{"formula": "xenotime terbium orthophosphate", "xc": "PBE+D3", "highest phonon at Γ with LO-TO splitting [cm⁻¹]": 1149}